Calculated properties

- Y<sub>2</sub>ScInSb<sub>4</sub> (I-4m2): DFT-PBEsol formation energy per atom -0.73 eV per atom
- LiIrF<sub>6</sub> (R-3m): SevenNet-0 (machine-learned potential) formation energy per atom -1.73 eV per atom
- AuScTe2 (I-42d): SCAN (remark: doubtful: it includes the strain energy of another functional's geometry) formation energy per atom -0.69 eV per atom
- Sr<sub>6</sub>N<sub>2</sub>BiAs (Fm-3m): DFT-r2SCAN formation energy per atom -1.08 eV per atom
- Hf<sub>8</sub>Pt (I4/mmm): DFT-PBEsol formation energy per atom -0.14 eV per atom
- Ca<sub>2</sub>Sc<sub>2</sub>O<sub>5</sub> (C2/m): DFT-r2SCAN formation energy per atom -3.54 eV per atom
- NbCu2Co (P4/mmm): SCAN+rVV10 formation energy per atom 0.20 eV per atom
- Sr<sub>2</sub>VNbO<sub>6</sub> (C2/m), ferromagnetic: DFT-r2SCAN (remark: doubtful: it includes the strain energy of another functional's geometry) formation energy per atom -3.17 eV per atom
- HfSnS<sub>3</sub>Se (Pm): r²SCAN+rVV10 (remark: doubtful: it includes the strain energy of another functional's geometry) formation energy per atom -1.11 eV per atom
- GdCuO<sub>2</sub> (P6<sub>3</sub>/mmc): DFT-PBEsol formation energy per atom -2.38 eV per atom
- Al<sub>2</sub>Ga<sub>2</sub>N<sub>3</sub>As (P3m1): DFT-r2SCAN formation energy per atom -0.66 eV per atom
- C<sub>10</sub>Br<sub>8</sub> (P2<sub>1</sub>/c): vdW-DF3-opt2 formation energy per atom 0.13 eV per atom
- Ga<sub>7</sub>P<sub>2</sub>As<sub>3</sub>Sb<sub>2</sub> (Cm): r²SCAN+rVV10 formation energy per atom -0.35 eV per atom
- lutetium monoselenide (P6<sub>3</sub>/mmc): MACE-MPA-0 (machine-learned potential) formation energy per atom -1.59 eV per atom
- Mg<sub>2</sub>Ta<sub>2</sub>O<sub>7</sub> (C2/m): WC (remark: doubtful: it includes the strain energy of another functional's geometry) formation energy per atom -2.83 eV per atom
- SrRuTeO<sub>6</sub> (P312): DFT-PBEsol formation energy per atom -1.60 eV per atom
- ZrRhGa (P-62m): DFT-PBEsol formation energy per atom -0.86 eV per atom
- Bi<sub>2</sub>Sb<sub>2</sub>Se<sub>3</sub> (R-3m): rev-vdW-DF2 formation energy per atom -0.28 eV per atom
- La2PdZnSb2O2 (P-4m2): DFT-HSE06 (remark: doubtful: it includes the strain energy of another functional's geometry) formation energy per atom -1.96 eV per atom
- BaVAsO<sub>6</sub> (P-31c): MS0 formation energy per atom -2.34 eV per atom
- MnFe<sub>2</sub>Pt<sub>2</sub>Co<sub>5</sub> (P4mm): optB88-vdW (remark: doubtful: it includes the strain energy of another functional's geometry) formation energy per atom -0.01 eV per atom
- Cu2STe (I-42d): DFT (LDA) (remark: doubtful: it includes the strain energy of another functional's geometry) formation energy per atom -0.14 eV per atom
- InGa<sub>2</sub>AlP<sub>4</sub> (P-42m): DFT-HSE06 (remark: doubtful: it includes the strain energy of another functional's geometry) formation energy per atom -0.50 eV per atom
- Ca<sub>2</sub>Au<sub>3</sub>Ga (R-3m): DFT (LDA) formation energy per atom -0.69 eV per atom